First-principles data

Within hybrid DFT (HSE06), orthorhombic ordered Ta<sub>1.5</sub>Nb<sub>2.5</sub>Pt [Amm2, no. 38] is found to have a volume of 17.3 Å³ per atom. Within hybrid DFT (HSE06), trigonal B<sub>3</sub>AlP<sub>2</sub>Sb<sub>2</sub> [P3m1, no. 156] is found to have a volume of 17.0 Å³ per atom.